DFT results

GaAlN₂ (space group #59) / HSEsol / theoretical band gap: 3.42 eV
InGa₂Al₂P₅ (space group #119), lattice fixed to that of InGa₂Al₂As₅ / DFT (LDA) / theoretical band gap: 0.81 eV
InP (space group #136) / DFT-HSE06 / theoretical band gap: 1.52 eV [experimental value: InP (F-43m): band gap 1.3 eV (p-type)]
WMoSiGe₃ (space group #8), uniaxially strained by -1% along [100] / DFT-HSE06 / theoretical band gap: 0.00 eV
ScGaN2 (space group Cm), +1% uniaxial strain along [010] / TASK / theoretical band gap: 2.97 eV
BeAg₂GeO₄ (space group #82) / DD-r2SCANH / theoretical band gap: 3.09 eV
Ba2CaTe3 (space group P-3m1) / DD-RSH-CAM / theoretical band gap: 2.57 eV
CsZnTlH₄ (space group #107) / DSH / theoretical band gap: 2.73 eV
LiNi2Ge (space group Immm) / HISS / theoretical band gap: 0.00 eV
Ba₂Sr₂O₃ (space group #35) / evGW0@r2SCAN / theoretical band gap: 0.76 eV
Sr2GeO4 (space group P21/m), at 4 GPa / SCAN / theoretical band gap: 4.52 eV
KBeSb (space group #194) / DFT-HSE06 / theoretical band gap: 1.38 eV
Ti₈Ni₂AgPd (space group #139) / DFT-r2SCAN / theoretical band gap: 0.00 eV
PtNbSe₄ (space group #10) / vdW-DF-cx / theoretical band gap: 0.00 eV
AgCuZnSiTe4 (space group I-4) / rev-vdW-DF2 / theoretical band gap: 0.49 eV
InAlSb₂ (space group #160), +1.5% (0001) biaxial strain / B3PW91 / theoretical band gap: 1.25 eV